{"compound": "ZnGa₂SiS₆", "space_group": "Pnc2", "method": "r²SCAN+rVV10", "formation enthalpy [eV atom⁻¹]": -0.82}